First-principles data

surface-hydroxylated m-HfO2(001) (7.6 OH_br/nm²), C atom (in C9H21O3Ti; bonded to 3 H and C; one of 6 alike) of the adsorbed product of the step O-H* + Ti(OiPr)4 → O-Ti(OiPr)3* + iPrOH, adsorbate coverage of 0.95 per nm² by r2SCAN+rVV10 (remark: the product may have lower forms) -> bond length C-H 1.09 Å, bond length C-C 1.52 Å, height above the adsorbate-free surface's top heavy atom 2.5 Å
GaN(10-10) fully covered with Ga-NH2 and N-H groups (one NH2 per top Ga, one H per top N), C atom (in C2H6Ga; bonded to 3 H and Ga; one of 2 alike) of the adsorbed product of the step N-H* + GaMe3 → N-GaMe2* + CH4, adsorbate coverage of 1.01 per nm² by r2SCAN+rVV10 (remark: the product may have lower forms) -> bond length C-H 1.09 Å, bond length C-Ga 1.99 Å, height above the adsorbate-free surface's top heavy atom 1.3 Å
structurally distorted (100)-oriented cubic TaN with a bare surface, C atom (bonded to 3 H and C; one of 2 alike) of intact adsorbed Ru(EtCp)2, adsorbate coverage of 0.65 per nm² by r2SCAN+rVV10 (remark: the thin slab distorts; the surface is metastable, as it has a lower form; a lower magnetic state wasn't used; partly dissociated, with a bond stretched by over 18%; a bond of the surface opens) -> bond length C-H 1.09 Å, bond length C-C 1.53 Å, height above the adsorbate-free surface's top heavy atom 4.4 Å
β-Si3N4(0001) slab terminated by 6.0 NH2 and 6.0 NH per square nanometer of surface, C atom (in C4H13N2Si; bonded to 3 H and C; one of 2 alike) of the adsorbed product of the step N-SiH2(NEt2)* + NH2 → N-SiH(NH2)(NEt2)* + H (earlier: SiH2(NEt2)2 binds at N-H and loses NEt2 as HNEt2), adsorbate coverage of 0.67 per nm² by r2SCAN+rVV10 (remark: the product may have lower forms) -> bond length C-H 1.09 Å, bond length C-C 1.53 Å, height above the adsorbate-free surface's top heavy atom 3.7 Å
α-cristobalite SiO2 (101) with a trimethylsiloxy grafting density of 2.4 nm⁻² and a surface OH density of 2.4 nm⁻², C atom (in a molecule with no bond to the surface; bonded to H, 2 C and Zr; one of 5 alike) of intact adsorbed ZrCp(NMe2)3, adsorbate coverage of 0.61 per nm² by r2SCAN+rVV10 (remark: one of several forms of this termination) -> bond length C-H 1.08 Å, shortest bond length C-C 1.41 Å, longest bond length C-C 1.42 Å, bond length C-Zr 2.54 Å, height above the adsorbate-free surface's top heavy atom 1.8 Å
hydroxyl-terminated α-Al2O3(0001) at a bridging OH coverage of 15.3 nm⁻², C atom (in C4H10AlO2; bonded to 3 H and O) of the adsorbed product of the step O-AlMe(OiPr)* + H2O2 → O-Al(OMe)(OiPr)* + H2O (earlier: AlMe2(OiPr) monomer binds at O-H and loses Me as CH4), adsorbate coverage of 0.73 per nm² by r2SCAN+rVV10 (remark: the product may have lower forms) -> bond length C-H 1.10 Å, bond length C-O 1.39 Å, height above the adsorbate-free surface's top heavy atom 2.8 Å
NH-terminated TiN(111) (1 ML of NH on the sites of the next N layer), C atom (in C4H12NSi; bonded to 3 H and C; one of 2 alike) of the adsorbed product of the step N-H* + SiH2(NEt2)2 → N-SiH2(NEt2)* + HNEt2, adsorbate coverage of 1.08 per nm² by r2SCAN+rVV10 (remark: an idealized termination; the product may have lower forms) -> bond length C-H 1.09 Å, bond length C-C 1.53 Å, height above the adsorbate-free surface's top heavy atom 4.7 Å
bare Ru(0001), C atom (bonded to H and 2 C, and to Ru of the surface; C-C 1.43 to 1.46 Å, C-surface Ru 2.22 Å) of intact adsorbed Ru(acac)3, coverage 0.63 per nm² by r2SCAN+rVV10 (remark: partly dissociated, with a bond stretched by over 18%) -> bond length C-H 1.09 Å, height above the adsorbate-free surface's top heavy atom 2.2 Å
surface-hydroxylated m-ZrO2(001) (7.5 OH_br/nm²), C atom (in C5H7O2; bonded to 3 H and C; one of 2 alike) of reacted acetylacetone (enol) (split into C5H7O2 (on Zr) and H (on O)), adsorbate coverage of 0.93 per nm² by r2SCAN+rVV10 (remark: other products may be lower) -> bond length C-H 1.09 Å, bond length C-C 1.50 Å, height above the adsorbate-free surface's top heavy atom 2.3 Å
surface-hydroxylated anatase TiO2(001) (4.7 OH_t/nm²), C atom (in C6H16N2Ti; bonded to 3 H and C; one of 2 alike) of the adsorbed product of the step O-H* + O-Ti(NEtMe)3* → (O)2Ti(NEtMe)2* + HNEtMe (earlier: Ti(NEtMe)4 binds at O-H and loses NEtMe as HNEtMe), adsorbate coverage of 0.78 per nm² by r2SCAN+rVV10 (remark: the real surface's full reconstruction is left out; the product may have lower forms) -> bond length C-H 1.09 Å, bond length C-C 1.53 Å, height above the adsorbate-free surface's top heavy atom 4.5 Å
bare Pd(111) slab, C atom (bonded to H and 2 C, and to Pd of the surface) of intact adsorbed hexafluoroacetylacetone (enol), adsorbate coverage of 0.95 per nm² by r2SCAN+rVV10 -> bond length C-H 1.09 Å, shortest bond length C-C 1.43 Å, longest bond length C-C 1.47 Å, bond length C-Pd (to the surface) 2.23 Å, height above the adsorbate-free surface's top heavy atom 2.1 Å